Calculated properties

## step SiH$_2$Cl$_2$* → SiHCl$_2$* + H* on Cp-precovered CoSi(100) (Co/Si termination, 1.9 Cp nm⁻²), 1.56 nm² cell
optB88-vdW//rev-vdW-DF2 results
remark: not checked against measurements
reaction energy with each species adsorbed separately: 0.09 eV

## bixbyite diindium trioxide, vanadium-for-In substitution, charge +1, spin 1/2, on the In site with 6 O at a mean 2.19 Å, about C2 symmetry, nucleus: V with 6 O at 1.88 to 2.19 Å, part of the defect and with the most spin
HSE06 results
remark: transition-metal guests' couplings missed their lab check; the orbital term is left out, and may be large
⁵¹V isotropic HFCC: -127 MHz
axial anisotropy (A$_∥$ − A$_{iso}$)/2 of the ⁵¹V hyperfine tensor: -108 MHz

## a-InZnO (In:Zn = 2:1), O atom (bonded to 3 In and 1 Zn at 1.92 to 2.47 Å), defect-free, quenched sample 5
HSE06 on r²SCAN geometries results
remark: such values missed their lab check; a learned potential made the glass
oxygen-17 quadrupolar coupling C_Q: 1.21 MHz

## H-terminated diamond(100)-(2×1), one H per dimer atom, after adsorption of 2.0 HF per nm², 1.01 nm² cell
HSE06//r²SCAN+rVV10 results
remark: a rebuilt layer, which a real surface needn't reach; r2SCAN+rVV10 missed its lab check on level shifts
E$_{VBM}$ − E$_{vac}$ for the upper half of the slab: -5.66 eV
conduction band edge of the slab's upper half on the absolute (vacuum) scale: -0.82 eV

## zirconium trialuminide (I4/mmm), unsupported (001) film with a thickness of 2.8 nm, made, D023 structure, 19 atomic layers, both faces Al-terminated and cut 2.14 Å above the next Al/Zr layer, 300 K, current along [010]
r2SCAN results
remark: not checked against measurements
ballistic conductance normalised to width: 16.6 G₀/nm
ballistic conductance per unit cross-sectional area: 0.459 ×10¹⁵ S/m²
per-area ballistic conductance ratio (G/A)/(G/A)_bulk: 1.06
(σ/τ)/(σ/τ)_bulk at equal constant τ: 0.959

## (0001)-oriented beta-Si$_3$N$_4$ with surface concentrations of 6.0 NH$_2$/nm2 and 6.0 NH/nm2, reaction N-Ti(NH2)(NMe2)2* + NH3 → N-Ti(NH2)2(NMe2)* + HNMe2 (co-reactant's ligand exchange; following N-H* + Ti(NMe2)4 → N-Ti(NMe2)3* + HNMe2 and then N-Ti(NMe2)3* + NH3 → N-Ti(NH2)(NMe2)2* + HNMe2; the grafted Ti is bonded to one NH of the surface), 1.50 nm² cell
r²SCAN+rVV10 results
remark: this method missed its lab check on barriers
intrinsic activation energy (adsorbed state to transition state): 0.93 eV
transition-state energy relative to the separated reactants: 0.57 eV
reverse barrier from the adsorbed products: 0.35 eV
overall activation energy (maximum energy increase from any state to any later state, including desorption): 0.93 eV

## Nb monomer on Os(0001)
r²SCAN+rVV10 results
remark: this method missed its lab check on metal adatoms
energy change on adsorbing an isolated atom on the surface (negative if bound): -7.047 eV

## ditantalum carbide (P$\bar{3}$m1), vacancy-mediated Na diffusion, on Ta's site, paired with a vacancy of Ta
optB86b-vdW on r²SCAN geometries results
remark: not checked against measurements
solute–vacancy binding energy (positive = attractive): 1.33 eV

## (111) facet of SrF$_2$, reaction Sr(py)* + pyridine(g) → Sr(py)2* (py = pyridine) at a top Sr atom (originally bonded to 7 F), 1.29 nm² cell
rev-vdW-DF2//r²SCAN+rVV10 results
remark: not checked against measurements; a state may be metastable; crowded by its periodic images
ΔE$_{rxn}$ for the ligand-uptake step: -0.23 eV

## Si$_{0.5}$Ge$_{0.5}$(100) p(2×2), clean, with buckled (asymmetric) dimers, etch step (*Ge)2(*SiF)GeF → the surface without it + GeF2(g) (GeF2 leaving, with its neighbour's F; once the site has reacted with 1 F2), 1.22 nm² cell
rev-vdW-DF2//r²SCAN+rVV10 results
remark: r2SCAN+rVV10 missed its lab check on desorption; for the first to leave a perfect terrace; one random arrangement of the alloy; other bonds change too
reaction energy ΔE with the products at infinite separation: 3.87 eV
desorption energy of the gas-phase product: 0.89 eV

## ScF$_3$(100) slab at its fivefold-coordinated site, reaction Sc(NMe2)2* + F* + HNMe2(g) → Sc(NMe2)3* + HF(g) at a top Sc atom (originally bonded to 5 F), 1.62 nm² cell
HSE06-D3(BJ)//r²SCAN+rVV10 results
remark: not checked against measurements; a state may be metastable; includes a rearrangement of the surface
ΔE$_{rxn}$ for the ligand-uptake step: 1.68 eV

## gallium mononitride, As–F complex (AsN–FN), net spin 0 μB at charge +2 and 1 μB at charge +1, in a metastable form at charge +2
HSE06 results
remark: one charge is never the lowest (negative U); such values missed their lab check
reorganisation energy λ for q = +2, starting at the q = +1 equilibrium geometry: 1.40 eV
Huang–Rhys factor in charge state +2, starting from the geometry of charge state +1: 55
1D effective phonon energy ħΩ, charge +2, +2/+1 CCD: 24 meV
1D effective phonon energy ħΩ, charge +1, +2/+1 CCD: 26 meV
full width at half maximum of the emission band at 0 K for hole capture at charge +1: 0.46 eV

## β-gallium sesquioxide, Ge–N complex (GeGa–NO), charge +1, spin 1/2, on the Ga site with 4 O at a mean 1.84 Å and the O site with 3 Ga at a mean 1.87 Å, about C1 symmetry, nucleus: Ga with 3 O at 1.83 to 1.86 Å and 1 N at 1.91 Å, 1.91 Å from the atom with the most spin
PBEsol on HSE06 geometries results
⁶⁹Ga quadrupolar coupling constant C$_Q$: 16.7 MHz
atomic spin population (Voronoi partitioning): -0.001 electrons

## bixbyite Y$_2$O$_3$ exposing an adsorbate-free (111) plane, surface Y atom (bonded to 5 O, and to Cl of the adsorbate; 1.1 Å below the adsorbate-free surface's top heavy atom; Y-O 2.17 to 2.55 Å, Y-adsorbate Cl 2.91 Å) beside reacted HfCl4 (split into Cl3Hf (on O and Y) and Cl (on Y)), coverage 0.52 per nm²
HSE06 ΔSCF on r²SCAN+rVV10 geometries results
remark: its lab check passed, but had no case like this; other products may be lower; less sure for a transition metal in a compound
Y 3d5/2 CLS relative to the substrate component: 0.76 eV

## Ru(CO)$_5$(a) → Ru(CO)$_4$(a) + CO(a) on the ruthenium (0001) surface
r²SCAN+rVV10//rev-vdW-DF2 results
remark: this method puts whole depositions too far uphill; a ligand is bound by another atom than usual
reaction energy with each species adsorbed separately: -0.18 eV

## clean Rh(111), ordered monolayer of the thiol C12H23F3S (R-SH → RS* + ½ H2, R = 12,12,12-trifluorododecyl), 4.02 molecules per nm², 1 per cell
rev-vdW-DF2 results
number of gauche torsions along the tails, N$_g$: 0 per cell
average number of molecule–surface bonds: 3 per molecule
mean bond length between adsorbate S and surface Rh: 2.50 Å

## clean wurtzite ZnO(10$\bar{1}$0) surface, ligand transfer O* + SOBr2 → O-SOBr* + Br*, which hands Br to a top Zn atom (originally bonded to 3 O), 1.34 nm² cell
rev-vdW-DF2//r²SCAN+rVV10 results
remark: not checked against measurements; other bonds change too
product energy with respect to the separated reactants: -2.69 eV

## an O vacancy near the interface of amorphous La2O3 on amorphous SiO2, 0.3 Å into the amorphous SiO2 from interface 1, total charge 0, reaction: the O vacancy + H2 → 2 H on its cations
r²SCAN+rVV10 results
remark: one path at one site in one model; the H2 is bound to the site; the start is hardly a minimum; not checked against measurements
energy barrier from the initial state to the transition state: 0.03 eV
energy change of the reaction (products minus reactants): -0.88 eV

## zinc-blende AlAs (F-43m), vacancy of As next to interstitial H, charge -2
r2SCAN results
Al Bader charge averaged over 2 atoms located 4.1 Å from the center of the defect: 1.97 e
As Bader charge averaged over 2 atoms located 4.4 Å from the center of the defect: -2.01 e
As Bader charge averaged over 3 atoms located 4.7 Å from the center of the defect: -1.96 e
Bader charge on a single Al atom at 5.1 Å from the defect centre: 1.95 e

## Mg-doped wurtzite ZnS with Mg on 41.7% of cation sites, stress-free, one quasi-random Zn28Mg20S48 cell, uniform polarization reversal through the layered hexagonal structure
LDA results
remark: not checked against measurements
activation barrier for ferroelectric switching: 218.9 meV per formula unit
energy difference between the reversed and initial states at fixed dopant positions: -0.1 meV per formula unit

## extra O atom at an interstitial site near the amorphous HfO$_2$/amorphous InGaZnO$_4$ interface, 5.5 Å into the amorphous HfO2 from interface 2, bonded to 2 Hf + 1 O at charge +2, bonded to 3 Hf at charge -2
HSE06 results
remark: one site in one model; its depth differs with its charge; this method missed its lab check
isotropic O-17 hyperfine coupling constant of the atom with the largest spin density, charge state +1: -44.7 MHz

## aluminium nitride, Os-for-Al substitution (OsAl), charge +3, spin 1, about C3v symmetry, nucleus: Al with 4 N at 1.85 to 2.00 Å, 3.21 Å from the atom with the most spin, mean of 6 alike
DD-PBE0 on HSE06 geometries results
quadrupole coupling constant C$_Q$(²⁷Al): 12.3 MHz
atomic spin population (Voronoi partitioning): 0.010 electrons

## germanium, vacancy–F complex ($\mathrm{V_{Ge}}$–$\mathrm{F_{i}}$), at the measured lattice, charge -1, spin 1, about Cs symmetry, nucleus: Ge with 4 Ge at 2.45 to 2.50 Å, 2.5 Å from the atom with the most spin, mean of 2 alike
HSE06 results
remark: the ground state is unsure; probably depends on the cell's size
atomic spin population (Voronoi partitioning): 0.044 electrons
N$_s$↑ − N$_s$↓ in the atom's PAW sphere: 0.005 electrons
N$_p$↑ − N$_p$↓ in the atom's PAW sphere: 0.013 electrons
atomic d spin population ρ$_d$ (PAW sphere): 0.003 electrons

## first-order saddle point along the gas-phase oxidative-addition pathway from RuCl2(CO)2 + CH4 to RuH(CH3)Cl2(CO)2, 2-step reaction in the singlet state, step 1
ωB97X-D3(BJ) results
magnitude of ν$_{imag}$: 66 cm-1
net Hirshfeld charge on the first reactant moiety: 0.00 e